Computed values

compound; space group; theory; result
Tl8NpS6; R-3; HSE06; computed smallest valence-to-conduction band separation at the same k-point 1.80 eV
La6Ga2Bi; Immm; r2SCAN; computed band gap with SOC 0.00 eV
Nb2BSb; P63/mmc; r2SCAN; density of states at the Fermi level with spin-orbit coupling 0.32 per eV per atom
triphylite (LiFePO4); -; r2SCAN+U; "shortest P–O bond length 1.53 Å; shortest Li–O bond length 1.99 Å; shortest Fe–O bond length 2.12 Å"